[DFT (r2SCAN)] Hf3Cu2Al4 (C2/m): interband part of Im ε(ω) at a photon energy of 3 eV = 14, interband part of Im ε(ω) at a photon energy of 5 eV = 12